Computed values

We ran DFT-r2SCAN on interstitial O in Mo3Al (Pm-3n) (most stable site, O next to 1 Al and 3 Mo) and found that its O LVM energy (lowest of 3 modes, fixed host) is 63 meV, its O vibrational energy ħω (middle of three modes, frozen host lattice) is 70 meV and its highest of the three localised-mode energies of oxygen (frozen host) is 90 meV.

We ran B2GP-PLYP-D3(BJ)//ωB97X-D3(BJ) on the gas-phase dissociation GeCl4(NMe3) → GeCl3(NMe3) + Cl (remark: not checked against measurements) and found that its bond dissociation energy (BDE) at 0 K is 3.24 eV.

We ran DFT-r2SCAN on a Ga atom (bonded to 4 O; 3.02 Å from the defect) at an O vacancy holding one H (charge -1; as H on metal; the missing O was bonded to 1 Ga and 2 Zn; nearest metals Zn at 1.9 Å, Ga at 2.0 Å, Zn at 2.1 Å, Ga at 2.6 Å and Zn at 2.9 Å) in InGaZnO4 in the amorphous state (remark: such values missed their lab check; a learned potential made the glass; metals trap two of the electrons, and in HSE06 such forms are almost never as stable as charge +1; includes a lasting rearrangement of the glass) and found that its ⁷¹Ga quadrupolar coupling constant C_Q is -17.0 MHz and its electric field gradient asymmetry parameter is 0.79.

We ran RPBE-D3//r2SCAN+rVV10 on H2S on a fluorinated rutile TiO2(110) slab with 5.2 terminal and 5.2 bridging F per square nanometre (associative (non-dissociative) adsorption at 0.87 nm⁻²) (remark: not checked against measurements; the gap nearly closes, so it's sensitive to the cell and method; depends on the slab's thickness; the surface is metastable, as it has a lower form) and found that its Ead (negative values indicate attraction to the surface) is -0.23 eV.

When polar orthorhombic (Pca21) Hf0.5Zr0.5O2 with C on 3.12% of the cation sites (fully relaxed, single Zr16Hf15CO64 SQS) is calculated with r2SCAN+rVV10, the effective coordination of C atoms is 3.0, the average first-shell bond length of C is 1.289 Å, the effective coordination of Hf atoms is 6.7, the average first-shell bond length of Hf is 2.130 Å, the effective coordination of Zr atoms is 6.7 and the average first-shell bond length of Zr is 2.142 Å.

When Cr on the Zr site in monoclinic zirconium dioxide is calculated with DD-RSH-CAM, the dNN(Cr–O) at q = -1 is 1.93 Å, the magnitude of the Cr displacement from its lattice site for defect charge -1 is 0.27 Å, the dNN(Cr–O) at q = -2 is 2.00 Å and the magnitude of the Cr displacement from its lattice site for defect charge -2 is 0.49 Å.

We ran RPBE//rev-vdW-DF2 on an adlayer of atomic Sc on Al/Sc-terminated Al3Sc(111) (1.16 nm² cell) (remark: not checked against measurements; lies above a mixture of thinner and denser layers in rev-vdW-DF2) and found that its E_f per adsorbate at 6.9 nm⁻² (average, referenced to bulk Sc) is 0.09 eV.

We ran PBE0-D3(BJ)/SMD//B3LYP-D4 on hydrolytic cleavage of the molybdenum–oxygen bond of the MoO3 model compound MoO2(OH)-OMoO2OH facilitated by aqueous NH3 (with 3 extra water molecules treated explicitly, 1 mol L⁻¹ etchant, via hydrolysis) (remark: this method missed its lab check; the metal has fewer neighbors than in many solids, so may react far more easily than its film; the metal may hold too few waters; ωB97M-V's barriers on metals are below measured ones; forms with a further bridge, which can be much lower, were left out) and found that its Gibbs energy of activation at 25 °C taken as the largest increase from the reactants or any preceding minimum is 43.9 kJ mol⁻¹ and its decadic logarithm of the Eyring–Polanyi rate per bond in s⁻¹ at 25 °C with etchant at 1 mol dm⁻³ is 5.1.

We ran RPBE//r2SCAN+rVV10 on the etch reaction HfF4(s) + 4 HCl(g) → HfCl4(g) + 4 HF(g) of bulk HfF4 (C2/c) (remark: only r2SCAN+rVV10 has a lab check's verdict) and found that its ΔE_overall per atom removed is 1.38 eV.

We ran optB88-vdW//rev-vdW-DF2 on tungsten disilicide (1 0 1) (I4/mmm) (outer planes as cut: Si/W/Si/Si at depths of 0.0/1.0/2.0/3.0 Å, axes: 3.2 × 3.2 × 7.9 Å) (remark: not checked against measurements) and found that its specific surface energy is 2.10 J/m^2.

We ran transition-state theory on HSE06-D3(BJ)//r2SCAN+rVV10 on the reaction Ru(tmm)(CO)3 → Ru(tmm)(CO)2* + CO (Ru(tmm)(CO)3 = tricarbonyl(trimethylenemethane)ruthenium) at a full inhibitor layer of acetic acid (bound by AcOH + NH2* → C2H3O2* + NH3; 4.3 per nm²) on a-Si3N4 surface bearing 4.3 NH2 groups and 4.3 NH groups per nm² (lateral cell area 1.16 nm², under 10 Pa of gas) (remark: not checked against measurements; a spectator ligand has slipped on or left its metal; from a constrained structure, not a true saddle; its edge-sharing tetrahedra may be unusually reactive; one patch of a glass that a learned potential made; the constraint may raise the top; the slab has a lower form; the true top may be higher; with estimated vibrations) and found that its log10(net TOF / s⁻¹) at 150 °C, without competing reactions is -22.4, its log10(net TOF / s⁻¹) at 250 °C, without competing reactions is -18.2 and its log10(net TOF / s⁻¹) at 350 °C, without competing reactions is -15.3.

When O interstitial at the 1/2⟨110⟩ edge dislocation in copper (Fm-3m) (Burgers vector b = 1/2⟨110⟩, ξ = ⟨112⟩, glide on (111), linear defect density of 1 per 8.7 Å) is calculated with RPBE on PBEsol geometries (remark: the same calculation in r2SCAN missed its lab check), the Eb to the dislocation, positive if attractive is 0.49 eV.